Simulation summary

r2SCAN + T-matrix and Boltzmann transport run on wurtzite gallium(III) nitride in #186, As at an interstitial site (As_i), charge +3, no free-carrier scattering, 1e20 defects/cm³ (remark: this method missed its lab check on dopants that give free carriers; the defect's scattering is probably a little low) finished: mean defect-induced phonon scattering rate at 1 THz = 0.58 ns⁻¹, mean defect-induced phonon scattering rate at 1.5 THz = 38 ns⁻¹, mean defect-induced phonon scattering rate at 2 THz = 18 ns⁻¹, mean defect-induced phonon scattering rate at 3 THz = 69 ns⁻¹, mean defect-induced phonon scattering rate at 4 THz = 140 ns⁻¹, mean defect-induced phonon scattering rate at 6 THz = 140 ns⁻¹
optB88-vdW//rev-vdW-DF2 run on the reaction CCCO* → C2* + CO* on Rh(100) (remark: not checked against measurements) finished: reaction energy relative to isolated adsorbed species, without coadsorbate interactions = -0.42 eV